DFT results

Crystal & Case & Functional & Remark & C 1s XPS peak position on a binding-energy scale zeroed at the adsorbate-free surface's vacuum level and calibrated with one measured line [eV] \\
\hline
dehydrated amorphous SiO₂ with strained, exposed Si sites and 1.4 free OH/nm² & C atom (bonded to 3 H and Si; C-Si 1.86 Å; one of 2 alike) of intact adsorbed SiMe3(OEt), areal coverage of 0.69 per square nanometer & PBEsol ΔSCF on r2SCAN+rVV10 geometries & its lab check passed, but had no case like this; one small patch, and a learned potential made the glass; the surface is metastable, as it has a lower form & 290.58 \\